DFT results

Crystal & Case & Theory & Remark & Result \\
\hline
Cl-covered α-cristobalite SiO2(101) (Cl coverage 4.9 nm⁻²) & methoxo(methyl)bis(methylcyclopentadienyl)hafnium adsorbed, 1.63 nm² supercell & transition-state theory on optB88-vdW//r2SCAN+rVV10 & not checked against measurements & common logarithm of k_des in s⁻¹ for the molecularly adsorbed species leaving intact at 150 °C 9.2; common logarithm of k_des in s⁻¹ for the molecularly adsorbed species leaving intact at 250 °C 10.9; common logarithm of k_des in s⁻¹ for the molecularly adsorbed species leaving intact at 350 °C 12.1; common logarithm of k_des in s⁻¹ for the molecularly adsorbed species leaving intact at 450 °C 12.9 \\
bare Cu(111) surface & bis(ethylcyclopentadienyl)ruthenium adsorbed on a full inhibitor layer of octylphosphonic acid (bound by OctPO3H2 → PC8H18O3* + ½ H2; 5.4 per nm²), 1.48 nm² supercell & transition-state theory on optB88-vdW//r2SCAN+rVV10 & not checked against measurements; with estimated vibrations & common logarithm of k_des in s⁻¹ for the molecularly adsorbed species leaving intact at 150 °C 12.0 \\